optB88-vdW predicts that InScBrI3 [P1] has a hole eff. mass (directional harmonic avg.) of 1.042 m₀.

r2SCAN meta-GGA predicts that CdZn4Se3Te2 [Cm] (-0.8% biaxial strain in the (001) plane) (remark: doubtful) has a hole eff. mass (directional harmonic avg.) of 0.489 m₀.

vdW-DF-cx gives tetragonal PbHfN2 [P4/nmm, #129] (at the lattice parameters of BaHfN2) a hole eff. mass (directional harmonic avg.) of 0.313 m₀.

DFT (PBEsol) gives tetragonal ordered Si0.5Sn0.5 [I-4, #82] (+0.8% (001) biaxial strain) a hole eff. mass (directional harmonic avg.) of 0.096 m₀, a strain energy Es of 1.078 meV per atom and an average in-plane stress (σxx + σyy)/2 (tensile > 0) of 0.811 GPa.